Compound; Symmetry; Theory; B0 [GPa]
Ba₃Pt₂Sb₃; Cmcm; r2SCAN+rVV10; 50